{"compound": "SiGe", "space_group": "Pmm2", "method": "SevenNet-0 (machine-learned potential)", "bulk modulus [GPa]": 71}
{"compound": "α-NaAlO2", "space_group": "R-3m", "system": "+1.2% biaxial strain in the (0001) plane", "method": "GW (G0W0@PBEsol)", "calculated band gap [eV]": 7.1}